Calculated properties

| Compound | System | Method | Remark | Result |
|---|---|---|---|---|
| Ru(0001), with a quarter layer of O in hcp hollows (2×2) | C atom (bonded to 3 C and Ru; one of 2 alike) of intact adsorbed Ru(EtCp)2, coverage 0.99 per nm² | r2SCAN on r2SCAN+rVV10 geometries | the hole is probably overscreened in this small cell | q_Bader(C) with the core hole (hole charge included) -1.18 e; change in adsorbate Bader electron population from the ground state to the core-hole state (overestimates electron transfer) 0.45 |
| hydroxylated monoclinic HfO2 (-111) facet with 2.3 terminal OH and 2.3 μ-OH groups per nm² | C atom (bonded to O and Co, and to O of the surface) of intact adsorbed CoCp(CO)2, surface coverage 0.76 nm⁻² | r2SCAN on r2SCAN+rVV10 geometries | a bond of the surface opens; less sure, as electrons probably drifted into a level that the hole pulls down | q_Bader(C) with the core hole (hole charge included) 0.38 e; change in adsorbate Bader electron population from the ground state to the core-hole state (overestimates electron transfer) 0.73 |
| Si(100)-(2×1), with one NH2 and one H on each dimer, and every NH2 on the same side of the row | C atom (in C2H4O2; bonded to 3 H and C) of reacted acetic acid (inserted into a surface Si-Si bond), coverage 0.85 per nm² | r2SCAN on r2SCAN+rVV10 geometries | other products may be lower | atoms-in-molecules (AIM) charge on C in the ground state 0.12 e; q_Bader(C) with the core hole (hole charge included) -1.06 e; change in adsorbate Bader electron population from the ground state to the core-hole state (overestimates electron transfer) 0.22 |
| α-cristobalite SiO2(101) with 4.9 single silanols per nm² | C atom (bonded to 3 H and C; one of 5 alike) of intact adsorbed Nb(OEt)5, coverage 0.61 per nm² | r2SCAN on r2SCAN+rVV10 geometries | - | atoms-in-molecules (AIM) charge on C in the ground state -0.01 e; q_Bader(C) with the core hole (hole charge included) -1.12 e; change in adsorbate Bader electron population from the ground state to the core-hole state (overestimates electron transfer) 0.05; initial-state ΔBE(C 1s) range across like atoms (max − min) 0.29 eV |
| bare Mo(110) slab | C atom (bonded to 2 H and 2 C) of intact adsorbed (2,4-dimethylpentadienyl)(ethylcyclopentadienyl)ruthenium, surface coverage 0.89 nm⁻² | r2SCAN on r2SCAN+rVV10 geometries | partly dissociated, with a bond stretched by over 18%; the hole is probably overscreened in this small cell; a charge-transfer final state, so the main line may lie higher | q_Bader(C) with the core hole (hole charge included) -1.05 e; change in adsorbate Bader electron population from the ground state to the core-hole state (overestimates electron transfer) 0.79 |
| bare Al(111) | C atom (bonded to 3 H and N; one of 8 alike) of intact adsorbed Hf(NMe2)4, coverage 0.91 per nm² | r2SCAN on r2SCAN+rVV10 geometries | the hole is probably overscreened in this small cell | q_Bader(C) with the core hole (hole charge included) -0.81 e; change in adsorbate Bader electron population from the ground state to the core-hole state (overestimates electron transfer) 0.51 |
| bare Cu(111) slab | C atom (bonded to 2 H and 2 C; one of 2 alike) of intact adsorbed BuSH, surface coverage 1.14 nm⁻² | r2SCAN on r2SCAN+rVV10 geometries | the hole is probably overscreened in this small cell | q_Bader(C) with the core hole (hole charge included) -1.07 e; change in adsorbate Bader electron population from the ground state to the core-hole state (overestimates electron transfer) 0.37 |
| amorphous Al2O3 with 7.2 OH per nm² | C atom (bonded to H, 2 C and Co; one of 5 alike) of intact adsorbed CoCp(CO)2, coverage 0.90 per nm² | r2SCAN on r2SCAN+rVV10 geometries | one small patch, and a learned potential made the glass; the surface is metastable, as it has a lower form | atoms-in-molecules (AIM) charge on C in the ground state -0.08 e; q_Bader(C) with the core hole (hole charge included) -1.24 e; change in adsorbate Bader electron population from the ground state to the core-hole state (overestimates electron transfer) 0.07; initial-state ΔBE(C 1s) range across like atoms (max − min) 0.31 eV |
| bare NiSi(010), in the setting Pnma, whose b is the shortest axis | C atom (bonded to 2 C and O, and to Si of the surface) of intact adsorbed acetylacetone (enol), coverage 0.89 per nm² | r2SCAN on r2SCAN+rVV10 geometries | the thin slab distorts; the surface is metastable, as it has a lower form | atoms-in-molecules (AIM) charge on C in the ground state -0.15 e; q_Bader(C) with the core hole (hole charge included) -0.84 e; change in adsorbate Bader electron population from the ground state to the core-hole state (overestimates electron transfer) 0.62 |
| surface-hydroxylated m-ZrO2(-111) (4.5 OH_br/nm²) | C atom (in C6H17N2OZr; bonded to 2 H, N and C; one of 2 alike) of the adsorbed product of the step O-Zr(NEtMe)3* + H2O → O-Zr(NEtMe)2(OH)* + HNEtMe (earlier: Zr(NEtMe)4 binds at O-H and loses NEtMe as HNEtMe), surface coverage 0.75 nm⁻² | r2SCAN on r2SCAN+rVV10 geometries | the product may have lower forms | atoms-in-molecules (AIM) charge on C in the ground state 0.42 e; q_Bader(C) with the core hole (hole charge included) -0.71 e; change in adsorbate Bader electron population from the ground state to the core-hole state (overestimates electron transfer) 0.16; initial-state ΔBE(C 1s) range across like atoms (max − min) 0.25 eV |
| gaseous bis(bis(trimethylsilyl)amido)germanium (Ge(hmds)2) | C atom (bonded to 3 H and Si; one of 12 alike), molecule in vacuo | r2SCAN on r2SCAN+rVV10 geometries | - | atoms-in-molecules (AIM) charge on C in the ground state -0.71 e; q_Bader(C) with the core hole (hole charge included) -1.41 e; initial-state ΔBE(C 1s) range across like atoms (max − min) 0.13 eV |
| 4H-SiC | point defect F_i, 4H polytype, charge state +1 | r2SCAN | - | QTAIM charge of a single C atom 2.7 Å away from the defect centre -2.76 e; QTAIM charge of a single Si atom 2.8 Å away from the defect centre 2.75 e; avg. Bader charge (2 C sites, 2.9 Å from defect center) -2.70 e; QTAIM charge of a single Si atom 2.9 Å away from the defect centre 2.73 e; QTAIM charge of a single Si atom 3.0 Å away from the defect centre 2.73 e; QTAIM charge of a single C atom 3.2 Å away from the defect centre -2.71 e |
| bare W(110) slab | C atom (in C2H6N; bonded to 3 H and N; one of 2 alike) of the adsorbed product of the step SiMe3(NMe2) → SiMe3* + NMe2*, surface coverage 0.88 nm⁻² | r2SCAN on r2SCAN+rVV10 geometries | the product may have lower forms | atoms-in-molecules (AIM) charge on C in the ground state 0.35 e; q_Bader(C) with the core hole (hole charge included) -0.75 e; change in adsorbate Bader electron population from the ground state to the core-hole state (overestimates electron transfer) 0.55; initial-state ΔBE(C 1s) range across like atoms (max − min) 0.10 eV |
| Ir(111), with a quarter layer of O in fcc hollows (2×2) | C atom (bonded to 3 H and Al; one of 2 alike) of intact adsorbed AlMe2(OiPr), coverage 0.98 per nm² | r2SCAN on r2SCAN+rVV10 geometries | at best metastable, as a reacted form is lower | atoms-in-molecules (AIM) charge on C in the ground state -0.69 e; q_Bader(C) with the core hole (hole charge included) -1.36 e; change in adsorbate Bader electron population from the ground state to the core-hole state (overestimates electron transfer) 0.27 |
| clean (10-10) surface of GaN | C atom (in C3H9Si; bonded to 3 H and Si; C-Si 1.91 Å) of the adsorbed product of the step SiMe3(NMe2) → SiMe3* + NMe2*, surface coverage 1.01 nm⁻² | r2SCAN on r2SCAN+rVV10 geometries | the product may have lower forms | atoms-in-molecules (AIM) charge on C in the ground state -0.76 e; q_Bader(C) with the core hole (hole charge included) -1.42 e; change in adsorbate Bader electron population from the ground state to the core-hole state (overestimates electron transfer) 0.16 |
| clean (100) surface of TiN | C atom (bonded to 3 H and C; 4.3 Å above the adsorbate-free surface's top heavy atom) of intact adsorbed tBuCOOH, surface coverage 0.86 nm⁻² | r2SCAN on r2SCAN+rVV10 geometries | at best metastable, as a reacted form is lower | atoms-in-molecules (AIM) charge on C in the ground state -0.01 e |